Computed values

Task: estimate the r2SCAN+rVV10 with HSE06 band edges result for interstitial Ni in rhombohedral Bi2Te3 (R-3m) (remark: a lower state may be missing; this method missed its lab check).
Answer: lowest stable charge 0.00 e

Q: What does r2SCAN+rVV10 give for a shorted KNbO3-based FeCAP (P4mm phase, (001) orientation) with V(001) electrodes (16 cation planes thick, ending in NbO2 below and KO above, bcc V strained to fit the film, abrupt single-domain model, polarized away from the top interface, reached by spontaneous reversal from the opposite polarity) (remark: not checked against measurements; the electrode is strained by up to 5.8%; sensitive to the k-mesh; carriers spilled into the film in r2SCAN+rVV10, so barriers and fields reflect a pinned band edge, not the interface)?
A: The electric displacement field in the film's middle is 39.0 μC/cm².

Q: What does rev-vdW-DF2 give for substitutional S on a top-layer Si site of the Si/Ti-terminated C54 TiSi2(131) surface (indices refer to a cell with a < b < c)?
A: The height of S above the clean surface's top atoms is 0.16 Å, the displacement of S from the lattice site is 0.24 Å, the distance from S to the nearest Ti is 2.42 Å, the distance from S to the nearest Si is 2.67 Å, the Bader charge of S is -1.05 e and the largest displacement of a host atom is 0.24 Å.

Q: What does r2SCAN+rVV10 give for 1L-In2O3 (α-In2Se3 type) (relaxed from a polar start, tetrahedral metal below and octahedral metal above) (remark: not checked against measurements; the polar form has no barrier to reversal; another form is lower than the polar one)?
A: The theoretical band gap is 0.6 eV.

Task: estimate the HSE06 result for a silicon substitutional on aluminum next to a carbon substitutional on arsenic (Si_Al–C_As) in zinc-blende AlAs (F-43m, #216) (ground-state configuration in each charge state) (remark: not checked against measurements).
Answer: change in formation energy at a hydrostatic volume change of -1.5% (charge 0) -257 meV, change in formation energy at a hydrostatic volume change of +1.5% (charge 0) 248 meV, change in formation energy at -2% biaxial strain in the (001) plane in the most favourable orientation (charge 0) -359 meV, change in formation energy at +2% biaxial strain in the (001) plane in the most favourable orientation (charge 0) 348 meV, change in formation energy at -1% strain under uniaxial stress along [110] in the most favourable orientation (charge 0) -92 meV and change in formation energy at +1% strain under uniaxial stress along [110] in the most favourable orientation (charge 0) 81 meV

Q: What does r2SCAN+rVV10 with HSE06 band edges give for a rhodium substitutional on aluminum (Rh_Al) in ordered Ga0.5Al0.5Sb (P-4m2, #115) (chemically ordered alloy) (remark: a charge may not be stable)?
A: The lowest stable charge is -2 e.

Q: What does RPBE//r2SCAN+rVV10 give for the reaction O-AlEt2* + OH → O-AlEt(OH)* + Et (ligand's substitution by a radical; following O-H* + AlEt3 → O-AlEt2* + C2H6; the grafted Al is bonded to one O and one OH of the surface) on hydroxylated α-Al2O3(0001) surface (15.3 bridging OH nm⁻²) (in-plane supercell area 1.37 nm²) (remark: not checked against measurements; an electron probably moves on adsorption; the surface has already gained unpaired spins)?
A: The adsorption energy before reaction (negative if bound) is -1.81 eV.

Q: What does PBEsol on rescaled r2SCAN geometries give for a freestanding 0.72-nm-thick (100)-oriented thin film of AlNb3 (Pm-3n, #223) (5-atomic-layer film at 300 K, mixed Al–Nb termination at each surface, current flow along the less conducting <100> direction in the film plane) (remark: not checked against measurements; functionals differ widely on its moments)?
A: The ballistic conductance per width is 5.20 G₀/nm, the ballistic conductance per cross-sectional area is 0.568 ×10¹⁵ S/m², the ratio to the bulk's ballistic conductance per area is 0.587 and the ratio to the bulk's conductivity (at the same constant relaxation time) is 0.528.

Q: What does LC-ωPBE-D3(BJ)/SMD//B3LYP-D4 give for the rupture of the Si–N linkage upon OH⁻ attack on SiF3–N(SiH3)2 (a molecular model of silicon nitride) in aqueous media (1 extra explicit H2O, 1 M etchant, associative mechanism) (remark: this method missed its lab check; no saddle was found, so a constrained structure stands in for it; with so few waters the separated reactants lie too high, so the etchant seems too reactive)?
A: The Gibbs energy of the first transition state relative to the separated reactants (Si-O forms and H transfer, 25 °C) is 31.8 kJ/mol.

Task: estimate the LC-ωPBE-D3(BJ)/SMD//B3LYP-D4 result for the aqueous cleavage of the Sn-O bond of Sn(OH)3-OIn(OH)2(H2O) (a cluster model of an oxide of In, Ga, Zn or Sn, such as IGZO or ITO) by H2O2 (keeping its O-O bond) (3 further explicit waters, etchant at 1 mol/L, a path on which the metal first binds the new group) (remark: this method missed its lab check; includes the metal's uptake of water; the metal may hold too few waters; forms with a further bridge, which can be much lower, were left out).
Answer: Gibbs energy of the reactant complex relative to the separated reactants (25 °C) -86.9 kJ/mol, Gibbs energy of the first transition state relative to the separated reactants (Sn-O forms and H transfer, 25 °C) -62.4 kJ/mol, Gibbs energy of the intermediate relative to the separated reactants (with the bond whole and a new group other than water on the metal, 25 °C) -89.8 kJ/mol, Gibbs energy of the second transition state relative to the separated reactants (Sn-O breaks, 25 °C) -39.8 kJ/mol and Gibbs energy of the product complex relative to the separated reactants (25 °C) -58.8 kJ/mol

Task: estimate the r2SCAN on HSE06 geometries result for a nitrogen substitutional on oxygen next to a nitrogen substitutional on oxygen (N_O–N_O) in rutile GeO2 (P42/mnm, #136) (charge -1, spin 1/2, about C1 symmetry, nucleus: O with 3 Ge at 1.85 to 1.91 Å, 2.71 Å from the atom with the most spin).
Answer: quadrupole coupling eQVzz/h of ¹⁷O 7.36 MHz and net spin on the atom (in its Voronoi cell) 0.013 electrons

Q: What does PBEsol give for a single N adatom on the Pt(100) surface (remark: not checked against measurements)?
A: The adsorption energy from the free atom (negative if bound) is -5.266 eV.

Q: What does r2SCAN+rVV10 give for the band of the Ge-Cl stretch of Cl bonded to Ge (one mode per cell) at the reacting site before the step MoO2Cl* → MoO2* + Cl* (earlier: MoO2Cl2 dissociates at its bond to Cl) on clean p(2×2)-reconstructed Ge(100) surface with asymmetric dimers (1.3 nm² per periodic cell)?
A: The mean length of the stretching bonds is 2.191 Å and the Cartesian force constant between the bond's two atoms (along the bond) is 11.3 eV/Å².

Task: estimate the r²SCAN result for a hafnium substitutional on silicon next to a germanium substitutional on silicon (Hf_Si–Ge_Si) in beta-N4Si3 (overall spin moment 0 μB when the defect charge is 0, 1 μB when it is -1) (remark: one charge is never the lowest (negative U); the pair isn't bound at some charges; such energies were too low in their lab check).
Answer: vertical emission energy if radiative (electron capture at charge 0) 0.09 eV, vertical photoionization energy (electron release from charge -1) 2.08 eV, vertical emission energy if radiative (hole capture at charge -1) 2.91 eV and vertical photoionization energy (hole release from charge 0) 4.90 eV

Q: What does RPBE//r2SCAN+rVV10 give for the reaction 1/2 Br2(g) → Br(surface) on Br-covered W(110) at a coverage of 3.5 Br atoms/nm², starting from the clean surface (0.85 nm² slab cell) (remark: r2SCAN+rVV10 missed its lab check)?
A: The mean reaction energy (from zero up to this coverage) is -2.13 eV and the mean reaction energy (from 1.2 per nm² up to this coverage) is -2.13 eV.

Q: What does PBEsol give for the band of the antisymmetric C-H stretch of CH3 bonded to Si (5 modes per cell) at the reacting site after the step SiMe3Cl → SiMe3* + Cl* on bare monoclinic HfO2(-111) (1.3 nm² cell) (remark: not checked against measurements; the product may have lower forms)?
A: The infrared intensity (per cell, field normal to the surface) is 4.1 km/mol.

Q: What does optB86b-vdW on r2SCAN geometries give for a rhodium substitutional on aluminum (Rh_Al) in Al3Ru2 (I4/mmm, #139) (lowest-energy inequivalent site, rich limits bounded by the elemental phases or spontaneous vacancy formation, competing compounds not considered) (remark: not checked against measurements)?
A: The solution energy (Ru-rich, Rh from bulk Rh) is 0.60 eV and the solution energy (Al-rich, Rh from bulk Rh) is 1.72 eV.

Task: estimate the DD-PBE0 result for a-In-Ga-Sn-O (In:Ga:Sn = 4:1:1) containing an H_i defect (sample average) (remark: a learned potential made the glass; the activation energy is too high, to judge by measurements on In-Ga-Zn oxides).
Answer: long-range migration barrier from the deepest site (charge +1) 1.43 eV

Task: estimate the transition-state theory on rev-vdW-DF2//r2SCAN+rVV10 result for the reaction N2H4 → NHNH2* + H* (dissociative adsorption) on clean Au(111) (in-plane supercell area 1.16 nm²) (remark: r2SCAN+rVV10 missed its lab check on barriers).
Answer: log10 of the rate constant of crossing the barrier in s⁻¹ (from the adsorbed state, 300 °C) 1.3 and log10 of the rate constant of crossing the barrier in s⁻¹ (from the adsorbed state, 400 °C) 3.1

Task: estimate the PBEsol result for interstitial He in CaF2 (Fm-3m) (in the lowest form on its migration path) (remark: not checked against measurements).
Answer: relaxation volume (charge 0) 2.4 Å³

Task: estimate the HSE06 on r2SCAN geometries result for an O atom (bonded to 2 Ga and 2 Zn; 3.51 Å from the defect) at an O vacancy (charge +2; the missing O was bonded to 1 In, 1 Ga and 1 Zn; nearest metals Zn at 1.9 Å, In at 2.2 Å, Zn at 2.5 Å, Ga at 3.1 Å and Zn at 3.4 Å) in amorphous InGaZnO4 (cooled at 270 K/ps) (remark: such values missed their lab check; a learned potential made the glass; includes a lasting rearrangement of the glass).
Answer: quadrupole coupling C_Q of ¹⁷O -2.76 MHz

Task: estimate the r²SCAN result for Zn at the coincidence-site interface formed by joining Mo(110) to Ti(0001) (most compressed Mo site substituted, 1.05 nm² of interface per solute atom, supercell of 15:14 surface unit cells, rotated 0.4°, strain on Ti 1.4% and -0.6%) (remark: not checked against measurements; an idealized interface, with no sites tried inside the Ti; the partner has distorted; may depend strongly on the coverage).
Answer: segregation energy from a substitutional site in bulk Mo (negative if bound) 0.26 eV

Task: estimate the HSE06 result for an interstitial nickel atom (Ni_i) in N2OSi2 (Cmc21, #36) (in the energetically most favorable arrangement on its migration route) (remark: a rival form or path lies close; not checked against measurements).
Answer: relaxation volume (charge +1, Fermi level at the valence band top) -3.2 Å³ and relaxation volume (charge +1, Fermi level at the conduction band bottom) 6.1 Å³

Q: What does r2SCAN+rVV10//rev-vdW-DF2 give for the reaction CH3C(O)2CHC(O)O* + O* → CH3C(O)2CC(O)O* + OH* on the Rh(100) surface (remark: not checked against measurements)?
A: The reaction energy (each species adsorbed separately) is 0.12 eV.

Task: estimate the r2SCAN on HSE06 geometries result for a gallium substitutional on aluminum next to a carbon substitutional on nitrogen (Ga_Al–C_N) in wurtzite AlN (P63mc, #186) (charge +1, spin 1, about C1 symmetry, nucleus: N with 3 Al at 1.89 to 1.90 Å and 1 Ga at 1.94 Å, 3.11 Å from the atom with the most spin) (remark: in a test radical the isotropic part was over 25% off the all-electron value).
Answer: isotropic ¹⁴N hyperfine coupling a 2.99 MHz and axial ¹⁴N hyperfine coupling b (A∥ = a + 2b) 2.34 MHz

Task: estimate the HISS result for oxygen-vacancy–sulfur complex near the interface of an amorphous Al2O3 film on amorphous SiO2 (a-Al2O3 side of interface 1, d = 0.6 Å) (remark: one site in one model; not checked against measurements).
Answer: binding energy (positive if bound) relative to a free S atom (charge +1 before and after) 3.29 eV, binding energy (positive if bound) relative to a free S atom (charge 0 before and after) 4.22 eV and binding energy (positive if bound) relative to a free S atom (Fermi level at the CBM of amorphous Al2O3) 4.22 eV

Task: estimate the ωB97M-V//r2SCAN+rVV10 result for the ligand transfer F* + BCl3 → Cl* + BFCl2, which hands Cl to a top Zr atom (originally bonded to 5 F and 3 O; already with 1 Cl in place of as many F) on F-covered monoclinic ZrO2(-111), 18.0 F atoms/nm² (1.33 nm² slab cell) (remark: not checked against measurements; a surface atom is also pulled from its site; the starting surface has a lower form; the surface is metastable, as it has a lower form).
Answer: reaction energy (from the separated reactants to the adsorbed products, before desorption) -0.08 eV

Q: What does transition-state theory on r2SCAN+rVV10 give for the reaction Ge-Ge + HF → Ge-F + H-Ge of one molecule with one Ge-Ge bond in a-GeSe (one 2.62 Å target bond screened for a low TS, attacked Ge coordinated by 2 Se and 2 Ge, leaving Ge coordinated by 1 Se and 2 Ge at 81° and 101° to the bond) (remark: not checked against measurements; a learned potential made the glass; other bonds change too; may be several orders of magnitude too high; no tunnelling or back reaction)?
A: The log10 of the rate constant in s⁻¹ (once the molecule is beside the bond, 25 °C) is 3.2 and the log10 of the rate per bond in s⁻¹ (in equilibrium with the gas at 1 bar, 25 °C) is -7.9.

Q: What does r²SCAN give for an O atom (bonded to 2 In and 2 Ga; 3.87 Å from the defect) at interstitial H (charge +1; as a hydroxyl; nearest metals Ga at 2.4 Å, Ga at 2.4 Å, In at 2.8 Å, In at 2.9 Å and Ga at 3.0 Å) in a-InGaO (In:Ga = 1:1) (remark: such values missed their lab check; a learned potential made the glass; includes a lasting rearrangement of the glass)?
A: The quadrupole coupling C_Q of ¹⁷O is -1.97 MHz and the field-gradient asymmetry η is 0.48.

Q: What does HSE06 give for In_P point defect near the interface of a coherent In0.5Ga0.5As epilayer on InP(001) (5.2 Å into the InP from interface 1, site bonded to 4 In) (remark: one site in one model)?
A: The net spin moment (charge state -1) is 1 μB, the length of the In atom's shortest bond, to In (charge state -1) is 2.660 Å, the intrinsic atomic orbital (IAO) charge of the In atom (charge state -1) is -0.32 e and the largest Hirshfeld spin of one atom, on In (charge state -1) is 0.26 μB.

Task: estimate the r2SCAN+rVV10 result for layered hexagonal AlN, held flat, with Si substituted on 6.25% of cation sites and 2.08% of cation sites left vacant for charge compensation (in-plane lattice fixed to that of wurtzite (0001) at -3% biaxial strain, one Al44Si3N48 special quasirandom structure) (remark: not checked against measurements).
Answer: energy relative to the wurtzite film 638.6 meV per formula unit

Q: What does BEEF-vdW on rev-vdW-DF2 geometries give for an ordered monolayer of the phosphonic acid C10H6F17O3P (R-PO(OH)2 → RPO3H* + ½ H2, R = 1H,1H,2H,2H-perfluorodecyl) on unfunctionalized NiAl(110) (remark: this kind of calculation missed its lab check)?
A: The packing density with the lowest energy per molecule (out of 2.47, 2.89 and 3.46) is 2.89 molecules/nm².